Calculated properties

We ran DD-RSH-CAM on a strontium atom occupying a magnesium lattice site (Sr_Mg) in ordered Mg0.25Zn0.75Se (P-43m) (alloy with ordered site occupancies) and found that its minimum Sr–Se interatomic distance in charge state +2 is 2.85 Å, its Sr off-site displacement, q = +2 is 1.81 Å, its minimum Sr–Se interatomic distance in charge state 0 is 2.85 Å and its Sr off-site displacement, q = 0 is 0.04 Å.